Computed values

When AlIn2N2P (P3m1, no. 156) is calculated with LAK, the DOS within ~0.4 eV of E_F is 0.040 states/eV per atom.

We ran HISS on Ru6TiGe6 (P6/mmm, no. 191) (lattice parameters set to TiCo6Ge6 values) and found that its DOS within ~0.4 eV of E_F is 0.292 states/eV per atom, its DOS spin polarization near E_F is -12.90 % and its largest local spin magnetic moment μ_spin is 0.732 μB.

We ran GGA-PBEsol on VWMoPd (P4mm) (P4mm order with 43% unlike pairs) and found that its DOS within ~0.4 eV of E_F is 0.685 states/eV per atom and its energy difference ΔE with respect to the I4mm ordered configuration is -32.26 meV per atom.

We ran HSE06 hybrid DFT on Co6Sn5Al (Cmmm) and found that its DOS within ~0.4 eV of E_F is 0.184 states/eV per atom, its DOS spin polarization near E_F is 16.01 % and its largest local spin magnetic moment μ_spin is 1.185 μB.

We ran r2SCAN+D3(BJ) on 4Hc-TaSe2 and found that its DOS within ~0.4 eV of E_F is 0.638 states/eV per atom.

We ran r2SCAN+rVV10 on Ti3HfCN2 (P1, no. 1) (-1.6% [100] uniaxial strain) and found that its DOS within ~0.4 eV of E_F is 0.328 states/eV per atom.

We ran r2SCAN meta-GGA on AuCuSr4As2 (P4/mmm, no. 123) (ordered, space group P4/mmm, 67% unlike pairs) (remark: doubtful) and found that its DOS within ~0.4 eV of E_F is 0.282 states/eV per atom.

When SnVTi2Se8 (P3m1, no. 156) (lattice parameters set to W2VSnSe8 values) is calculated with rev-vdW-DF2, the DOS within ~0.4 eV of E_F is 0.450 states/eV per atom, the DOS spin polarization near E_F is 21.39 % and the largest local spin magnetic moment μ_spin is 1.038 μB.

When NbZrSe3Te (Pm, no. 6) ((001) plane strained biaxially by +3%, remaining dimensions unchanged) is calculated with rVV10, the DOS within ~0.4 eV of E_F is 0.613 states/eV per atom, the ΔE vs. the undeformed cell is 17.48 meV per atom and the mean in-plane stress σ_∥ (positive = tensile) is 3.348 GPa.

When SnMo2ZrSe8 (P2/m, no. 10) is calculated with GFN1-xTB (tight binding) (remark: doubtful: it relaxed to a cell whose proportions differ from the given one's by over 8%), the DOS within ~0.4 eV of E_F is 0.554 states/eV per atom, the Hill-averaged shear modulus G_H is 11.35 GPa, the Young's modulus (Voigt–Reuss–Hill average) is 31.35 GPa and the Voigt-Reuss-Hill Poisson ratio ν_VRH is 0.381.

When HfMo3Se2Te6 (P3m1) (+2.4% uniaxial strain along [0001], other dimensions held) is calculated with HSE06 hybrid DFT, the DOS within ~0.4 eV of E_F is 0.128 states/eV per atom.

We ran GGA-PBEsol on CeNiAlSn3 (Cmcm) and found that its DOS within ~0.4 eV of E_F is 1.385 states/eV per atom.

When NiFeBaP2O8 (R3, no. 146) is calculated with GGA-PBEsol, the DOS within ~0.4 eV of E_F is 0.454 states/eV per atom, the DOS spin polarization near E_F is -100 % and the largest local spin magnetic moment μ_spin is 3.693 μB.

We ran r2SCAN meta-GGA on AuPd2Sr4 (R3m, no. 160) (ordered, space group R3m, 50% unlike pairs) and found that its DOS within ~0.4 eV of E_F is 0.516 states/eV per atom and its relative energy vs. the R-3m ordering with 100% heteroatomic pairs is -8.564 meV per atom.

When Mo3TiS2Te6 (P3m1, no. 156) (pressurized to 3 GPa) is calculated with M06-SX, the DOS within ~0.4 eV of E_F is 0.145 states/eV per atom.

We ran GGA-PBEsol on Ni9Pt2Co (P4/mmm, no. 123) and found that its DOS within ~0.4 eV of E_F is 1.448 states/eV per atom, its DOS spin polarization near E_F is -56.60 % and its largest local spin magnetic moment μ_spin is 1.790 μB.

When Zr5SSe5Te4 (P3m1, no. 156) is calculated with rev-vdW-DF2, the DOS within ~0.4 eV of E_F is 0.311 states/eV per atom.

We ran r2SCAN meta-GGA on Nb2ZrHfO8 (Cm, no. 8) and found that its DOS within ~0.4 eV of E_F is 0.130 states/eV per atom.

We ran HSE03 on FeRh5 (P4/mmm, no. 123) and found that its DOS within ~0.4 eV of E_F is 0.830 states/eV per atom and its largest local spin magnetic moment μ_spin is 3.544 μB.

When PtCo2Mo (I4/mmm, no. 139) (pressurized to 5 GPa) is calculated with r2SCAN meta-GGA, the DOS within ~0.4 eV of E_F is 0.519 states/eV per atom and the largest local spin magnetic moment μ_spin is 1.924 μB.

We ran GGA-PBEsol on SnGe11 (C222, no. 21) ((010) plane strained biaxially by -1.5%, remaining dimensions unchanged) and found that its DOS within ~0.4 eV of E_F is 0.045 states/eV per atom, its ΔE vs. the undeformed cell is 5.440 meV per atom and its mean in-plane stress σ_∥ (positive = tensile) is -2.446 GPa.

We ran r2SCAN meta-GGA on Fe3RuTi4 (I4/mmm, no. 139) (pressurized to 8 GPa) (remark: doubtful: the average over energy may be far from the value at the Fermi level itself, and can even change the other way) and found that its DOS within ~0.4 eV of E_F is 0.296 states/eV per atom.

When Ca7Sb3O2 (I4/mmm, no. 139) (lattice parameters set to Ca7Bi3O2 values) is calculated with r2SCAN meta-GGA, the DOS within ~0.4 eV of E_F is 0.379 states/eV per atom, the Hill-averaged shear modulus G_H is 28.04 GPa, the Young's modulus (Voigt–Reuss–Hill average) is 69.39 GPa, the C11 is 90.76 GPa, the C12 is 31.31 GPa and the C13 is 32.43 GPa.

When Pt4S5Te3 (Pm, no. 6) is calculated with rev-vdW-DF2, the DOS within ~0.4 eV of E_F is 0.313 states/eV per atom.

When Al4Ni4Ru3FeMn4 (P-43m, no. 215) (lattice parameters set to Mn4FeRu3Ni4Ga4 values) is calculated with AM05, the DOS within ~0.4 eV of E_F is 0.757 states/eV per atom, the DOS spin polarization near E_F is 52.30 % and the largest local spin magnetic moment μ_spin is 3.005 μB.

We ran DFT-LDA on Sc3Ag3MnSe8 (R-3m) and found that its DOS within ~0.4 eV of E_F is 0.270 states/eV per atom, its DOS spin polarization near E_F is 5.95 % and its largest local spin magnetic moment μ_spin is 3.042 μB.

When CoPtPdCu (P4mm) (spins parallel) is calculated with OFR2, the DOS within ~0.4 eV of E_F is 0.817 states/eV per atom, the DOS spin polarization near E_F is -46.28 % and the largest local spin magnetic moment μ_spin is 1.987 μB.

We ran r2SCAN+rVV10 on SnSc6Te4S (C2/m, no. 12) (lattice parameters set to Sc6GeTe4S values) and found that its DOS within ~0.4 eV of E_F is 0.513 states/eV per atom.

We ran GGA-PBEsol on Ni3Pt4CoSi4 (Pm, no. 6) (biaxially strained by -1.5% in the (001) plane) and found that its DOS within ~0.4 eV of E_F is 0.287 states/eV per atom, its ΔE vs. the undeformed cell is 5.278 meV per atom and its mean in-plane stress σ_∥ (positive = tensile) is -4.469 GPa.

We ran MS-PBEl on Zr3As4 (I-43d, no. 220) and found that its DOS within ~0.4 eV of E_F is 0.245 states/eV per atom.

We ran GGA-PBEsol on Zn2PdAgTi8 (I4/mmm, no. 139) (+1% [001] uniaxial strain) and found that its DOS within ~0.4 eV of E_F is 0.790 states/eV per atom, its ΔE vs. the undeformed cell is 0.198 meV per atom and its uniaxial stress (+ tensile, − compressive) is 0.511 GPa.

We ran r2SCAN+rVV10 on MnGa2SbO8 (Cmmm) (at 5 GPa) and found that its DOS within ~0.4 eV of E_F is 0.244 states/eV per atom, its DOS spin polarization near E_F is 74.52 % and its largest local spin magnetic moment μ_spin is 2.373 μB.